Simulation summary

Within HSEsol, half-Heusler NaMgP [F-43m] is found to have a ΔEf of -0.60 eV per atom.